Simulation summary

W₂Mo₃S₉Se in Cm, freestanding sheet, thickness of 2 layers by LDA -> computed VBM–CBM gap 1.2 eV
MgAu₂Zn₅ in C2/m by HSE12s+SOC -> computed VBM–CBM gap 0.0 eV
NiFe in I4₁/amd, (101) slab, film 12.5 angstroms in thickness by HSE06 -> computed VBM–CBM gap 0.0 eV
Sc₂Se₃ in Fddd, (001) slab, film 11.4 angstroms in thickness by HSE06 -> computed VBM–CBM gap 2.0 eV [measured: bulk Sc2Se3 (Fddd): band gap = 2.13 eV]